Computed values

1. bulk diffusion of Ti in fcc Rh: RPBE (remark: the same calculation in r2SCAN missed its lab check) energy of substitutional Ti above the most favourable Ti configuration there 0.00 eV, excess energy of the Ti_Rh–V_Rh defect complex over the most favorable Ti state there 1.62 eV
2. Ti migration along the coincidence-lattice interface of Cu(111) with Si-terminated 3C-SiC(111), 13:9 supercell match, relative rotation 13.9°, with the strain (-1.4% and -1.4%) applied to SiC: DFT (r2SCAN) (remark: this method missed its lab check; an idealized interface) energy of substitutional Ti above the most favourable Ti configuration there 0.00 eV, excess energy of the Ti_Cu–V_Cu defect complex over the most favorable Ti state there 0.89 eV